First-principles data

Calculations on the recoil ejection of S from the surface of WS2 in the monolayer limit (kick 25° from the outward normal at a random open azimuth to the S atom, which has 3 S-W bonds to the surface and is outermost, 1.39 nm² cell at 0 K) with r2SCAN molecular dynamics (remark: not checked against measurements; from the kinematics of one elastic head-on hit from behind, so not a sputtering threshold) yield a binary-collision lower limit on the He ion energy needed for the threshold recoil of 16.3 eV, a binary-collision lower limit on the Ne ion energy needed for the threshold recoil of 6.79 eV, a binary-collision lower limit on the Ar ion energy needed for the threshold recoil of 6.52 eV, a binary-collision lower limit on the Kr ion energy needed for the threshold recoil of 8.05 eV, a binary-collision lower limit on the Xe ion energy needed for the threshold recoil of 10.2 eV and a minimum electron kinetic energy needed to reach the recoil threshold of 86.8 keV.
With r2SCAN molecular dynamics, we obtain for the recoil ejection of O from the surface of initially bare W(110), then modified (added O: 4.7 per nm²) (kick along the outward normal to the O atom, which has 3 O-W bonds to the surface and lies 0.01 Å below the highest atom, 0.85 nm² cell at 0 K) (remark: this method missed its lab check on differences between elements' cohesive energies; from the kinematics of one elastic head-on hit from behind, so not a sputtering threshold) a binary-collision lower limit on the He ion energy needed for the threshold recoil of 11.8 eV, a binary-collision lower limit on the Ne ion energy needed for the threshold recoil of 7.67 eV, a binary-collision lower limit on the Ar ion energy needed for the threshold recoil of 9.27 eV, a binary-collision lower limit on the Kr ion energy needed for the threshold recoil of 14.1 eV, a binary-collision lower limit on the Xe ion energy needed for the threshold recoil of 19.5 eV and a minimum electron kinetic energy needed to reach the recoil threshold of 52.5 keV.
With r2SCAN molecular dynamics, we obtain for the recoil ejection of F from the surface of α-quartz SiO2(0001) with 9.7 geminal silanols per nm², then modified (added HF: 0.7 per nm²) (F bonded to 1 surface Si atom and 2.44 Å lower than the highest atom, initial velocity along the outward normal, 1.44 nm² supercell, T = 0 K) (remark: not checked against measurements; from the kinematics of one elastic head-on hit from behind, so not a sputtering threshold) a binary-collision lower limit on the He ion energy needed for the threshold recoil of 17.4 eV, a binary-collision lower limit on the Ne ion energy needed for the threshold recoil of 10.0 eV, a binary-collision lower limit on the Ar ion energy needed for the threshold recoil of 11.5 eV, a binary-collision lower limit on the Kr ion energy needed for the threshold recoil of 16.6 eV, a binary-collision lower limit on the Xe ion energy needed for the threshold recoil of 22.7 eV and a minimum electron kinetic energy needed to reach the recoil threshold of 80.4 keV.
With r2SCAN molecular dynamics, we obtain for the recoil ejection of Cl from the surface of H-passivated Si(111) (one H per top-layer Si) after substitution of Cl for H at 5.2 nm⁻² (chlorine at the very top of the slab, attached through 1 Cl–Si bond, recoiling perpendicularly outward, 0 K, 1.15 nm² cell) (remark: this method missed its lab check on differences between elements' cohesive energies; from the kinematics of one elastic head-on hit from behind, so not a sputtering threshold) a binary-collision lower limit on the He ion energy needed for the threshold recoil of 13.3 eV, a binary-collision lower limit on the Ne ion energy needed for the threshold recoil of 5.23 eV, a binary-collision lower limit on the Ar ion energy needed for the threshold recoil of 4.85 eV, a binary-collision lower limit on the Kr ion energy needed for the threshold recoil of 5.78 eV, a binary-collision lower limit on the Xe ion energy needed for the threshold recoil of 7.22 eV and a minimum electron kinetic energy needed to reach the recoil threshold of 72.9 keV.
Calculations on the recoil ejection of O from the surface of uncovered MgO(100) substrate (1.41 nm² slab at 0 K, outermost O launched along the outward normal, 5 bonds to substrate Mg) with r2SCAN molecular dynamics (remark: not checked against measurements; from the kinematics of one elastic head-on hit from behind, so not a sputtering threshold) yield a binary-collision lower limit on the He ion energy needed for the threshold recoil of 17.3 eV, a binary-collision lower limit on the Ne ion energy needed for the threshold recoil of 11.2 eV, a binary-collision lower limit on the Ar ion energy needed for the threshold recoil of 13.5 eV, a binary-collision lower limit on the Kr ion energy needed for the threshold recoil of 20.5 eV, a binary-collision lower limit on the Xe ion energy needed for the threshold recoil of 28.6 eV and a minimum electron kinetic energy needed to reach the recoil threshold of 75.1 keV.
With r2SCAN molecular dynamics, we obtain for the recoil ejection of Cl from the surface of initially bare TiN(100), then modified (N replaced by 3 Cl: 1.4 per nm²) (outward normal impulse on the chlorine atom, bound to the surface via 4 titanium neighbors and recessed 0.95 Å from the highest atom, 0.71 nm² simulation cell at 0 K) (remark: not checked against measurements; the fragment may still share charge with the slab where its flight was stopped; from the kinematics of one elastic head-on hit from behind, so not a sputtering threshold) a binary-collision lower limit on the He ion energy needed for the threshold recoil of 12.9 eV, a binary-collision lower limit on the Ne ion energy needed for the threshold recoil of 5.10 eV, a binary-collision lower limit on the Ar ion energy needed for the threshold recoil of 4.73 eV, a binary-collision lower limit on the Kr ion energy needed for the threshold recoil of 5.64 eV, a binary-collision lower limit on the Xe ion energy needed for the threshold recoil of 7.04 eV and a minimum electron kinetic energy needed to reach the recoil threshold of 71.2 keV.
Calculations on the recoil ejection of C from the surface of bare WC(0001), ending in W (outward normal impulse on the carbon atom, bound to the surface via 6 tungsten neighbors and recessed 1.35 Å from the highest atom, 0.88 nm² simulation cell at 0 K) with r2SCAN molecular dynamics (remark: not checked against measurements; r2SCAN probably overstates the slab's magnetism; it probably has to squeeze past another atom; from the kinematics of one elastic head-on hit from behind, so not a sputtering threshold) yield a binary-collision lower limit on the He ion energy needed for the threshold recoil of 16.3 eV, a binary-collision lower limit on the Ne ion energy needed for the threshold recoil of 13.1 eV, a binary-collision lower limit on the Ar ion energy needed for the threshold recoil of 17.2 eV, a binary-collision lower limit on the Kr ion energy needed for the threshold recoil of 27.9 eV, a binary-collision lower limit on the Xe ion energy needed for the threshold recoil of 39.9 eV and a minimum electron kinetic energy needed to reach the recoil threshold of 63.2 keV.
Calculations on the recoil ejection of Cl from the surface of β-Si3N4(0001) with 6.0 NH2 and 6.0 NH per nm², then modified (added HCl: 0.7 per nm²) (kick along the outward normal to the Cl atom, which has no covalent bonds to the surface and is outermost, 1.50 nm² cell at 0 K) with r2SCAN molecular dynamics (remark: not checked against measurements; it's an ion on the surface but leaves neutral, so this includes moving an electron; from the kinematics of one elastic head-on hit from behind, so not a sputtering threshold) yield a binary-collision lower limit on the He ion energy needed for the threshold recoil of 15.5 eV, a binary-collision lower limit on the Ne ion energy needed for the threshold recoil of 6.13 eV, a binary-collision lower limit on the Ar ion energy needed for the threshold recoil of 5.69 eV, a binary-collision lower limit on the Kr ion energy needed for the threshold recoil of 6.79 eV, a binary-collision lower limit on the Xe ion energy needed for the threshold recoil of 8.47 eV and a minimum electron kinetic energy needed to reach the recoil threshold of 84.6 keV.
With r2SCAN molecular dynamics, we obtain for the recoil ejection of F from the surface of Si0.5Ge0.5(100)-(2×1), with one H on each dimer atom, then modified (H replaced by F: 1.6 per nm²) (fluorine at the very top of the slab, attached through 1 F–Si bond, recoiling perpendicularly outward, 0 K, 1.22 nm² cell) (remark: not checked against measurements; from the kinematics of one elastic head-on hit from behind, so not a sputtering threshold) a binary-collision lower limit on the He ion energy needed for the threshold recoil of 11.6 eV, a binary-collision lower limit on the Ne ion energy needed for the threshold recoil of 6.65 eV, a binary-collision lower limit on the Ar ion energy needed for the threshold recoil of 7.61 eV, a binary-collision lower limit on the Kr ion energy needed for the threshold recoil of 11.0 eV, a binary-collision lower limit on the Xe ion energy needed for the threshold recoil of 15.0 eV and a minimum electron kinetic energy needed to reach the recoil threshold of 54.6 keV.
With r2SCAN molecular dynamics, we obtain for the recoil ejection of F from the surface of rearranged form of fluorinated β-Ga2O3(010), with terminal F and bridging F (fluorine at the very top of the slab, attached through 1 F–Ga bond, recoiling perpendicularly outward, 0 K, 1.37 nm² cell) (remark: not checked against measurements; from the kinematics of one elastic head-on hit from behind, so not a sputtering threshold) a binary-collision lower limit on the He ion energy needed for the threshold recoil of 9.72 eV, a binary-collision lower limit on the Ne ion energy needed for the threshold recoil of 5.59 eV, a binary-collision lower limit on the Ar ion energy needed for the threshold recoil of 6.39 eV, a binary-collision lower limit on the Kr ion energy needed for the threshold recoil of 9.27 eV, a binary-collision lower limit on the Xe ion energy needed for the threshold recoil of 12.6 eV and a minimum electron kinetic energy needed to reach the recoil threshold of 46.3 keV.
Calculations on the recoil ejection of Cl from the surface of clean Ru(0001) + 4.0 Cl/nm² (0.76 nm² slab at 0 K, outermost Cl launched along the outward normal, 3 bonds to substrate Ru) with r2SCAN molecular dynamics (remark: this method missed its lab check on differences between elements' cohesive energies; from the kinematics of one elastic head-on hit from behind, so not a sputtering threshold) yield a binary-collision lower limit on the He ion energy needed for the threshold recoil of 10.8 eV, a binary-collision lower limit on the Ne ion energy needed for the threshold recoil of 4.28 eV, a binary-collision lower limit on the Ar ion energy needed for the threshold recoil of 3.97 eV, a binary-collision lower limit on the Kr ion energy needed for the threshold recoil of 4.73 eV, a binary-collision lower limit on the Xe ion energy needed for the threshold recoil of 5.91 eV and a minimum electron kinetic energy needed to reach the recoil threshold of 60.4 keV.
With r2SCAN molecular dynamics, we obtain for the recoil ejection of H from the surface of clean Cu(111) + 6.1 H/nm² (0.66 nm² slab at 0 K, outermost H launched along the outward normal, 3 bonds to substrate Cu) (remark: this method missed its lab check on differences between elements' cohesive energies; from the kinematics of one elastic head-on hit from behind, so not a sputtering threshold) a binary-collision lower limit on the He ion energy needed for the threshold recoil of 4.28 eV, a binary-collision lower limit on the Ne ion energy needed for the threshold recoil of 15.2 eV, a binary-collision lower limit on the Ar ion energy needed for the threshold recoil of 28.6 eV, a binary-collision lower limit on the Kr ion energy needed for the threshold recoil of 58.5 eV, a binary-collision lower limit on the Xe ion energy needed for the threshold recoil of 90.9 eV and a minimum electron kinetic energy needed to reach the recoil threshold of 1.26 keV.